| Formula | Space group | Method | Result |
|---|---|---|---|
| tetragonal LuMn<sub>2</sub>Si<sub>2</sub> | I4/mmm | PBE | ΔE<sub>f</sub> -0.60 eV/atom |
| tetragonal NaBiSnS<sub>4</sub> | P4<sub>1</sub>22 | r²SCAN | density ρ 4.39 g/cm³; formation energy with respect to competing phases 23 meV atom⁻¹; cohesive energy (E<sub>coh</sub>) 3.32 eV/atom |
| cubic KBaOs<sub>2</sub>O<sub>6</sub> | Fm-3m | r²SCAN | highest magnetic moment on any atom 0.83 μB; magnetic polarization J 0.00 T; magnitude of the spin polarization at the Fermi level 0.0 %; E(lowest non-FM order) − E(FM) -36 meV per magnetic atom |
| cubic RhBe<sub>4</sub>Ge | F-43m | r²SCAN | magnetic moment 0.00 μB/atom |